crystal & theory & remark & activation energy (E$_a$) relative to the adsorbed reactant state [eV] & transition-state energy relative to the gas-phase reactant [eV] \\
\hline
surface reaction AlH$_2$Br_ads → AlHBr_ads + H_ads on single-crystal Mo(110) & optB88-vdW//rev-vdW-DF2 & the same calculation in rev-vdW-DF2 missed its lab check & 0.04 & -3.01 \\